[r2SCAN shifted to the HSE06 gap] RbLiTeO4 (space group I-4): RI at 589 nm (polarization ⊥ c) = 1.64, n (E ∥ c, λ = 589 nm) = 1.65